DFT results

When a neutral Ag interstitial in LaYAgZn (space group P4mm) (32-atom cell) is calculated with r2SCAN, the average DOS within approximately ±0.4 eV of the Fermi level is 0.800 states/eV per atom.

We ran r2SCAN on a neutral Va_Al center (12-fold site) in Al8Fe4U (space group C2/m, No. 12) (26-atom cell) and found that its average DOS within approximately ±0.4 eV of the Fermi level is 0.645 states/eV per atom, its spin polarization near E$_{F}$ is -12.05 %, its net spin magnetisation per cell is 20.25 μ_B and its largest single-site spin moment (m$_{max}$) is 2.272 μ_B.

We ran r2SCAN on a neutral Nb-site vacancy (11-fold site) in Nb$_{5}$Ga$_{2}$Sb (space group I4/mcm) (supercell size: 32 atoms) and found that its average DOS within approximately ±0.4 eV of the Fermi level is 0.470 states/eV per atom.

We ran optB88-vdW on Ta2Nb2MoP5 (space group P-6m2) and found that its average DOS within approximately ±0.4 eV of the Fermi level is 0.321 states/eV per atom.

We ran HSE06 on substitutional Pd on the Rh site in Sr$_{6}$Rh$_{2}$Ag (space group P$\bar{3}$1m) (doped with 25% palladium) and found that its average DOS within approximately ±0.4 eV of the Fermi level is 0.490 states/eV per atom.

We ran r2SCAN on a neutral Sc-site vacancy (site 2 of 2) in ScAuSi (space group P$\bar{6}$m2) (supercell size: 24 atoms) (remark: doubtful: the average over energy may be far from the value at the Fermi level itself, and can even change the other way) and found that its average DOS within approximately ±0.4 eV of the Fermi level is 0.353 states/eV per atom.

We ran r2SCAN on a neutral Cd-site vacancy in Ca$_{5}$Cu$_{2}$Cd (space group I4/mcm) (supercell size: 32 atoms) and found that its average DOS within approximately ±0.4 eV of the Fermi level is 0.688 states/eV per atom.

We ran mBEEF on Hf$_{6}$In$_{5}$Sb (space group Cmmm) and found that its average DOS within approximately ±0.4 eV of the Fermi level is 0.602 states/eV per atom.

When Sc$_{4}$InN$_{3}$ (space group P6$_{3}$/mmc) is calculated with r2SCAN+SOC, the average DOS within approximately ±0.4 eV of the Fermi level is 0.248 states/eV per atom.

When a neutral Hf-site vacancy in 1T-HfTe$_{2}$ (supercell size: 27 atoms) is calculated with optB88-vdW, the average DOS within approximately ±0.4 eV of the Fermi level is 0.390 states/eV per atom.

We ran WC on Au$_{5}$Cu$_{4}$Al (space group P4/mmm) and found that its average DOS within approximately ±0.4 eV of the Fermi level is 0.268 states/eV per atom.

We ran HSE06 on substitutional Sn on the Si site in Ta$_{3}$Si$_{2}$ (space group P4/mbm) (substitution level 1/12) and found that its average DOS within approximately ±0.4 eV of the Fermi level is 0.409 states/eV per atom.

We ran HSE06 on Mn$_{3}$Fe$_{4}$ (space group R3) and found that its average DOS within approximately ±0.4 eV of the Fermi level is 0.372 states/eV per atom, its spin polarization near E$_{F}$ is -26.43 % and its largest single-site spin moment (m$_{max}$) is 4.088 μ_B.

We ran r2SCAN on Sr3Au2In7 (space group C2/m) and found that its average DOS within approximately ±0.4 eV of the Fermi level is 0.392 states/eV per atom.

We ran r2SCAN+D3(BJ) on a neutral W-site vacancy (6-fold site) in Ta$_{2}$W$_{2}$S$_{7}$Te (space group P1) (supercell size: 24 atoms) (remark: doubtful: the cell, or its vacuum, may be too small for this result) and found that its average DOS within approximately ±0.4 eV of the Fermi level is 0.317 states/eV per atom.

We ran PBEsol on TaW$_{2}$Mo$_{5}$ (space group P4$_{2}$/mmc) and found that its average DOS within approximately ±0.4 eV of the Fermi level is 0.492 states/eV per atom.

When rhombohedral Ni$_{3}$C is calculated with HSE06, the average DOS within approximately ±0.4 eV of the Fermi level is 0.356 states/eV per atom.

We ran r2SCAN+SOC on a neutral Ge interstitial in SrRuGe3 (space group P63/mmc) (30-atom cell) (remark: doubtful: the average over energy may be far from the value at the Fermi level itself, and can even change the other way) and found that its average DOS within approximately ±0.4 eV of the Fermi level is 0.220 states/eV per atom.

We ran r2SCAN on neutral interstitial H in Hf$_{6}$PdIn$_{2}$ (space group P$\bar{6}$2m) (supercell size: 27 atoms) and found that its average DOS within approximately ±0.4 eV of the Fermi level is 0.793 states/eV per atom.

We ran r2SCAN on Co$_{2}$Zr$_{2}$TiGe$_{4}$ (space group Cm) and found that its average DOS within approximately ±0.4 eV of the Fermi level is 0.601 states/eV per atom and its alloy formation enthalpy from the C2/m parent compounds Co$_{2}$Ti$_{3}$Ge$_{4}$ and Co$_{2}$Zr$_{3}$Ge$_{4}$ is -8.652 meV/atom.

We ran vdW-DF3-opt1 on Mg$_{4}$ScRh$_{5}$ (space group P4/mmm) and found that its average DOS within approximately ±0.4 eV of the Fermi level is 0.572 states/eV per atom.

When substitutional Si on the C site in Hf$_{2}$CN (space group R3m) (substitution level 1/7) is calculated with r2SCAN, the average DOS within approximately ±0.4 eV of the Fermi level is 0.294 states/eV per atom.

When a neutral Ta-site vacancy (next to 8 Mo) in Ta$_{4}$Mo$_{3}$Ir (space group Pmmm) (supercell size: 32 atoms) is calculated with r2SCAN+SOC, the average DOS within approximately ±0.4 eV of the Fermi level is 0.624 states/eV per atom.

We ran r2SCAN on a neutral Ba vacancy (next to 2 Ag and 1 Au) in Ba8AuAg3 (space group R-3m) (24-atom cell) and found that its average DOS within approximately ±0.4 eV of the Fermi level is 1.002 states/eV per atom.

We ran r2SCAN on a neutral P-on-Au antisite in SrAuP (space group I$\bar{4}$m2) (supercell size: 30 atoms) and found that its average DOS within approximately ±0.4 eV of the Fermi level is 0.224 states/eV per atom.

When a neutral S-site vacancy (site 2 of 4) in NbW$_{2}$MoS$_{8}$ (space group Imm2) (supercell size: 24 atoms) is calculated with r2SCAN+D3(BJ), the average DOS within approximately ±0.4 eV of the Fermi level is 0.168 states/eV per atom.

We ran r2SCAN on substitutional Fe on the Co site (next to 10 Co and 2 Cu) in Co$_{5}$Cu (space group Pmn2$_{1}$) (doped with 5% iron) and found that its average DOS within approximately ±0.4 eV of the Fermi level is 0.724 states/eV per atom, its spin polarization near E$_{F}$ is -63.64 %, its net spin magnetisation per cell is 36.23 μ_B and its largest single-site spin moment (m$_{max}$) is 2.883 μ_B.

We ran r2SCAN on A15 Nb$_{3}$Ge and found that its average DOS within approximately ±0.4 eV of the Fermi level is 1.046 states/eV per atom.

When AmSb (space group R-3m) is calculated with PBEsol (remark: doubtful), the average DOS within approximately ±0.4 eV of the Fermi level is 2.254 states/eV per atom.

We ran HISS on La$_{2}$Rh$_{4}$Ga$_{3}$Al (space group P$\bar{4}$m2) and found that its average DOS within approximately ±0.4 eV of the Fermi level is 0.400 states/eV per atom.

We ran LDA on a neutral Ga-site vacancy in UPdGa (space group P31m) (supercell size: 27 atoms) and found that its average DOS within approximately ±0.4 eV of the Fermi level is 2.025 states/eV per atom, its spin polarization near E$_{F}$ is 58.74 %, its net spin magnetisation per cell is 18.36 μ_B and its largest single-site spin moment (m$_{max}$) is 1.821 μ_B.

When Ga$_{2}$NAs (space group R3m) is calculated with r2SCAN (remark: doubtful), the average DOS within approximately ±0.4 eV of the Fermi level is 0.095 states/eV per atom.